TlNiCo3O8 in C2/m, no. 12
functional: hybrid DFT (HSE06)
theoretical minimum direct band gap: 1.47 eV
bandgap calculated with spin–orbit coupling (SOC): 1.26 eV

CrZrSbO6 in P42nm, no. 102
functional: r²SCAN+U
magnitude of m_s(Cr) with SOC: 2.45 μ_B